formula, space group, case, theory, ⁵⁷Fe isomer shift [mm/s]
FeSb3C8N8H20F24, No. 1, element: Fe, "r2SCAN+rVV10, calibrated", -0.45
FeZn15Sn16Sb16As16, No. 1, element: Fe, "r2SCAN+rVV10, calibrated", 0.32